Computed values

1. 4H-SiC [P6_3mc], defect pair of a carbon-on-silicon antisite and a titanium-for-silicon substitution, 4H polytype, charge -1, C1 symmetry, local vibrational mode: the highest of 5, mostly of atoms other than the defect's C, in a phonon gap: PBEsol at r²SCAN's lattice (remark: its lab check passed, but had no case like this) harmonic vibrational frequency (96-site supercell, single k-point) 700 cm-1
2. initially clean Ta(110) after adsorption of 26.1 O atoms per nm², reaction H2O(g) → O(surface) + H2(g), cell area 0.92 nm²: r²SCAN+rVV10 (remark: this method missed its lab check; a rebuilt layer, which a real surface needn't reach) mean reaction energy between zero coverage and this coverage -2.14 eV
3. HCOO adsorbed on the (0001) surface of Ru precovered with 3.1 Me-amd per nm², 1.59 nm² cell, Me-amd: N,N'-dimethylacetamidinate: RPBE//rev-vdW-DF2 (remark: the same calculation in rev-vdW-DF2 missed its lab check on clean surfaces) ΔEf (vs. H2O(g), CH4(g), H2(g)) 2.83 eV
4. O-covered Ir(111) (0.25 ML, fcc sites, 2×2), Si atom (bonded to C and 3 Cl) of intact adsorbed SiMeCl3, surface concentration Γ = 0.98 nm⁻²: RPBE ΔSCF on r²SCAN+rVV10 geometries (remark: not checked against measurements; at best metastable, as a reacted form is lower) core-level Si 2p3/2 binding-energy shift (relative to Si bonded to C and 3 Cl in gaseous SiMeCl3, after adding the adsorbate-free surface's work function) -1.05 eV
5. β-Si3N4(0001) with surface densities of 6.0 nm⁻² for NH2 and 6.0 nm⁻² for NH, band of the scissor of NH2 bonded to Hf and Si (mixed with the scissor of NH2 bonded to Hf; 4 modes per cell) at the reacting site before the step N-HfCl2(NH2)* + NH3 → N-HfCl(NH2)2* + HCl (earlier: HfCl4 binds at N-H and loses Cl as HCl, then NH3 replaces the grafted group's Cl with NH2, releasing HCl), simulation cell of 1.5 nm²: PBEsol (remark: not checked against measurements) infrared intensity I⊥ (per cell, field perpendicular to the surface plane) 34 km/mol
6. amorphous indium gallium oxide with an atomic In:Ga ratio of 1:5, Ga atom (bonded to 5 O; to 4 O without the defect; 2.62 Å from the defect) at interstitial H (charge -1; as a hydroxyl; nearest metals Ga at 2.6 Å, Ga at 2.6 Å, Ga at 2.7 Å, Ga at 2.8 Å and Ga at 3.0 Å): HSE06 on r²SCAN geometries (remark: such values missed their lab check; a learned potential made the glass; metals trap two of the electrons, and in HSE06 such forms are almost never as stable as charge +1; includes a lasting rearrangement of the glass) NQCC C_Q for Ga-71 16.0 MHz
7. clean gold (111) surface, ordered monolayer of the phosphonic acid C11H23O3P (R-PO(OH)2 → RPO3H* + ½ H2, R = undec-10-enyl), grafting density 3.92 molecules/nm², 2 per simulation cell: BEEF-vdW on rev-vdW-DF2 geometries (remark: this kind of calculation missed its lab check; such changes were mostly too negative; without the herringbone reconstruction) coating-induced work function change -0.37 eV
8. gaseous SnFI, name: fluoroiodotin: binary-encounter-Bethe (BEB) theory on G0W0 levels//ωB97X-D3(BJ) (remark: not checked against measurements) total EI cross section (70 eV) 10.4 Å², total EI cross section (100 eV) 9.78 Å², total EI cross section (200 eV) 7.42 Å², total EI cross section (500 eV) 4.23 Å², total EI cross section (1000 eV) 2.54 Å²
9. amorphous mixed oxide of indium, gallium and zinc in the atomic proportions 1:3:6, Ga atom (bonded to 4 O; 2.43 Å from the defect) at interstitial H (charge -1; as a hydroxyl; nearest metals Zn at 2.4 Å, Ga at 2.4 Å, Ga at 2.6 Å, Ga at 2.8 Å and Zn at 3.1 Å): HSE06 on r²SCAN geometries (remark: such values missed their lab check; a learned potential made the glass; metals trap two of the electrons, and in HSE06 such forms are almost never as stable as charge +1) NQCC C_Q for Ga-71 -26.9 MHz
10. gaseous VCl3(NHtBu)⁺, singlet, cation of: (tert-butylamido)trichlorovanadium: r²SCAN-D4//ωB97X-D3(BJ) (remark: the ion is at best metastable) Eel(S = 1) − Eel(S = 0) 0.97 eV
11. bixbyite In2O3 [Ia-3], Os on In's site, on the In site with 6 O neighbours at a mean 2.18 Å, net spin 3 μB at charge +2 and 2 μB at charge +1: HISS + one-dimensional multiphonon theory with HSE06 coupling (remark: near or past the s-wave limit, so it only shows fast capture; depends on where the coupling is taken; such values missed their lab check badly, and real capture can be far faster) σn(T = 300 K) for direct multiphonon capture of an electron at a defect of charge +2 1.9e-13 cm²
12. elementary step AlCl2I* → AlClI* + Cl* on D0₂₃-type ZrAl3(110) with Al termination: harmonic transition-state theory on r²SCAN+rVV10//rev-vdW-DF2 (remark: the same calculation in rev-vdW-DF2 missed its lab check on barriers) 200 °C forward rate constant, log10(k/s⁻¹) 11.3, 300 °C forward rate constant, log10(k/s⁻¹) 11.6, 400 °C forward rate constant, log10(k/s⁻¹) 11.7, log10 of the reverse reaction rate per site in s⁻¹ at unit coverages and 300 °C 10.9, log10 of the reactive sticking coefficient at 300 °C 0.0
13. amorphous mixed oxide of indium, gallium and zinc in the atomic proportions 1:1:2, Zn atom (bonded to 4 O; 3.48 Å from the defect) at an O vacancy holding one H (charge -1; as H on metal; the missing O was bonded to 1 Ga and 2 Zn; nearest metals Zn at 1.6 Å, Ga at 1.7 Å, Zn at 2.1 Å, Zn at 3.2 Å and Ga at 3.3 Å): HSE06 on r²SCAN geometries (remark: such values missed their lab check; a learned potential made the glass; it may ionize in a larger cell; metals trap two of the electrons, and in HSE06 such forms are almost never as stable as charge +1) QCC C_Q for Zn-67 14.3 MHz
14. wurtzite ZnO [P63mc], Cu on Zn's site next to a vacancy of Zn, net spin 2 μB at charge -1 and 1 μB at charge -2, in a metastable form at charge -1: HSE06 + one-dimensional multiphonon theory (remark: the carrier changes its orbital on the way; other routes probably dominate; such values missed their lab check badly, and real capture can be far faster) σn(T = 300 K) for direct multiphonon capture of an electron at a defect of charge -1 8.5e-22 cm², σn(T = 150 K) for direct multiphonon capture of an electron at a defect of charge -1 5.5e-23 cm², σn(T = 450 K) for direct multiphonon capture of an electron at a defect of charge -1 4.4e-21 cm², electron capture coefficient Cn at 300 K by direct multiphonon capture, initial charge state -1 2e-14 cm³/s, activation energy of the electron capture cross-section near 300 K, charge state -1 0.11 eV
15. the reaction Si3H8* → SiH3SiH2SiH2* + H* on Si-terminated Mo3Si(110) precovered with 7.4 Br per nm², 1.35 nm² cell: rev-vdW-DF2 (remark: not checked against measurements; it may split as it lands) reaction energy E_rxn, non-interacting separate adsorbates 0.23 eV
16. wurtzite AlN [P63mc], Zr on Al's site next to a vacancy of N, charge -1, spin 1/2, about Cs symmetry, nucleus: N with 4 Al at 1.85 to 1.94 Å, 3.71 Å from the atom with the most spin, mean of 2 alike: HSE06 a_iso(¹⁴N) 2.18 MHz, dipolar hyperfine coupling T of ¹⁴N (A∥ = A_iso + 2T) 0.56 MHz, ¹⁴N nuclear quadrupole coupling constant -0.15 MHz, nuclear quadrupole coupling asymmetry η 0.79, atomic spin population (Voronoi partitioning) 0.008 electrons, spin-up minus spin-down s occupation in the atom's PAW sphere 0.001 electrons
17. reaction ScCp2* + H* → Sc(Cp)* + CpH* on Sc/Si-terminated ScSi(010) (axes c < a < b): harmonic transition-state theory on optB88-vdW//rev-vdW-DF2 (remark: the same calculation in rev-vdW-DF2 missed its lab check on barriers; the path's real top is probably higher; only an estimate, as no saddle converged) lg(kf/s⁻¹) at 200 °C, site-normalised, unit coverages -14.0, lg(kf/s⁻¹) at 300 °C, site-normalised, unit coverages -9.1, lg(kf/s⁻¹) at 400 °C, site-normalised, unit coverages -5.8, log10 of the reverse reaction rate per site in s⁻¹ at unit coverages and 300 °C 6.7
18. short-circuited HfN(111)/Ga0.67Sc0.33N(0001)/HfN(111) capacitor with a wurtzite film and Hf-terminated electrodes, film thickness 8 cation layers, ordered zigzag chains of the minor cation, B1-HfN constrained to the film's in-plane lattice, one domain: PBEsol on r²SCAN+rVV10 geometries (remark: the same calculation in r2SCAN+rVV10 missed its lab check; an interface reacted; sensitive to the k-mesh; includes any change in the interface's bonding) electron barrier change ΔΦn upon polarization switching (away from the electrode minus toward it) 0.26 eV
19. BP [F-43m], sheared along [1-10] on (111), cell otherwise free to relax: r²SCAN (remark: not checked against measurements) engineering shear strain γ at the ideal shear strength 31.5 %
20. GaSb [F-43m], beryllium on a gallium site at a coherent twin boundary (CTB) on (111), rotational twin, charge state -1: r²SCAN (remark: not checked against measurements) dopant segregation energy at the site closest to the fault plane, taken from the side of the polar fault with the lower dopant energy, negative values meaning segregation is favored 0.039 eV, dopant segregation energy at the most favorable site near the fault, taken from the side of the polar fault with the lower dopant energy, negative values meaning segregation is favored 0.008 eV
21. α-Al2O3 [R-3c], defect pair of an yttrium-for-aluminum substitution and the hydrogen interstitial, charge 0, spin 1/2, about C1 symmetry, nucleus: O with 4 Al at 1.87 to 2.01 Å and 1 H at 2.01 Å, 2.01 Å from the atom with the most spin: DD-PBE0 on HSE06 geometries (remark: this charge is never the stable one) isotropic part of the ¹⁷O hyperfine tensor -44.3 MHz, ¹⁷O dipolar hyperfine coupling T (A∥ = a_iso + 2T) -10.0 MHz, electric quadrupole interaction constant eQV_zz/h of O-17 2.15 MHz, atomic spin population (Voronoi partitioning) 0.054 electrons
22. a shorted capacitor of polar (Pca21) ZrO2 (001) between W(110) electrodes, 10 cation planes thick, bcc W strained to fit the film, abrupt single-domain model, polarization counted from cubic fluorite: PBEsol on r²SCAN+rVV10 geometries (remark: the same calculation in HSE06 missed its lab check) electron injection barrier at the electrode from which the polarization points away 1.35 eV, conduction-band offset from the electrode Fermi level (P toward the interface) 1.62 eV, hole SBH at the interface on the tail side of the polarization vector 2.48 eV, hole Schottky barrier height with polarization pointing toward the interface 2.22 eV
23. zincblende ZnS, nitrogen-for-sulfur substitution: DD-RSH-CAM (remark: not converged with the cell's size; a lower state may be missing; this method missed its lab check on levels) zero-phonon line for electron capture in charge state 0 3.30 eV, dFC (electron capture, initial charge state 0) 0.81 eV, mean phonon energy ħω for electron capture at q = 0 33 meV, lower bound on the electron–phonon coupling strength (Huang–Rhys S) for electron capture at defect charge 0 24.5, classical electron capture barrier for charge state 0 1.92 eV, photoluminescence peak energy for radiative recombination of a conduction-band electron with the defect in charge state 0 2.49 eV
24. interstitial Rb in porous organosilicate glass (SiCOH) (methyl:Si ratio 2:3), for q = 0, averaged over cells with only the lowest-energy site of each counted: DD-PBE0 on r²SCAN geometries (remark: not checked against measurements; the glass is a bond-switching model; charge or spin leaves the guest in some cells) incorporation energy relative to an isolated Rb atom -0.04 eV
25. amorphous In-Ga-Zn oxide (In:Ga:Zn = 2:3:1), Ga atom (neighbours O at 1.82, 1.89 and 1.91 Å; H at 1.57 Å; nearest metal In at 2.96 Å; 1.57 Å from the defect) at an O vacancy holding one H (charge -1; as H on metal; the missing O was bonded to 2 In, 1 Ga and 1 Zn; nearest metals In at 2.1 Å, Zn at 2.1 Å, Ga at 2.3 Å, In at 2.9 Å and Ga at 3.4 Å): r²SCAN (remark: such values missed their lab check; a learned potential made the glass; it may ionize in a larger cell; metals trap two of the electrons, and in HSE06 such forms are almost never as stable as charge +1) NQCC C_Q for Ga-71 23.4 MHz, asymmetry parameter of the nuclear quadrupole interaction 0.62
26. saddle point for the gas-phase Al(CH3)(OH)2 + H2O → Al(OH)3 + CH4 protonolysis reaction, singlet-state reaction: ωB97X-D3(BJ) imaginary-mode wavenumber (magnitude) 1262 cm-1, aluminum–hydrogen interatomic distance for the additional bond joining the reactants 1.80 Å, MBO(Al–H) for the additional bond between reactants 1 and 2 0.14, Hirshfeld charge of the first reactant fragment -0.04 e
27. amorphous mixed oxide of indium, gallium and zinc in the atomic proportions 1:4:1, metal with a share of the trapped electrons at an O vacancy holding one H (charge -1; with two electrons trapped on metals): r²SCAN (remark: such values missed their lab check, which had only other elements; a learned potential made the glass; some sites may ionize in a larger cell; some sites include a lasting rearrangement of the glass; most sites are probably less stable than at charge +1) mean absolute nuclear quadrupole coupling constant C_Q of indium-115 across 11 sites where that atom is indium 262 MHz, smallest ¹¹⁵In NMR quadrupolar coupling magnitude C_Q among 11 sites where the atom in question is indium 89 MHz, maximum magnitude of the ¹¹⁵In quadrupolar coupling constant C_Q over 11 In sites 511 MHz, spread (1 s.d.) in the absolute value of the nuclear quadrupole coupling constant C_Q of ¹¹⁵In among 11 sites where the atom is indium 120 MHz, mean absolute ¹¹⁵In NQCC (C_Q) for the 5 sites with 4 O in the first coordination shell 287 MHz, mean absolute ¹¹⁵In NQCC (C_Q) for the 3 sites with 5 O in the first coordination shell 203 MHz
28. Si(111), with one H on each top Si atom, then modified (added HF: 5.2 per nm²), recoil ejection of H from the surface, kick along the outward normal to the H atom, which has 1 H-Si bond to the surface and lies 1.44 Å below the highest atom, 1.15 nm² cell at 0 K: r²SCAN (remark: Bader's method divides the host's own bonds unreliably) mean Bader charge on the bonded Si neighbors before the kick 1.58 e
29. Zr diffusion along the coincident-site Cu(111)/Si3N4(0001) heterointerface (β-Si3N4), near-coincidence 9:1 cell, rotated through 0°, Si3N4 layer under -0.3% and -0.3% in-plane strain: RPBE (remark: the same calculation in r2SCAN missed its lab check; an idealized interface; may depend on the cell's width) excess energy of the Zr_Cu–V_Cu defect complex over the most favorable Zr state there 0.00 eV
30. oxygen interstitial defect in a-In-Ga-O, In/Ga = 3/1, site whose relaxed q = 0 state is a peroxy group, bonds in Å: first O to Ga 2.07, In 2.25 and In 2.61, second O to In 2.05 and 2.19: HSE06 (remark: a learned potential made the glass; not checked against measurements, and a related check on crystals missed; a single hole may be bound too weakly; one site in one model; includes a lasting rearrangement of the glass; a lower form of another sort isn't counted) (1−/2−) charge transition level below the CBM 0.82 eV, (1−/2−) charge transition level above the VBM 1.44 eV
31. gas-phase dissociation S(OEt)2 → S(OEt) + OEt: PBE0-D3(BJ)//ωB97X-D3(BJ) (remark: not checked against measurements; a structure keeps a stray imaginary mode) bond dissociation energy at 0 K 2.53 eV
32. Hf(N(CH3)2)(NH2)Cp adsorbed on Hf/N-terminated HfN(100): rev-vdW-DF2 (remark: this method missed its lab check) formation energy relative to Hf(s), CH4(g), NH3(g) and H2(g) 3.01 eV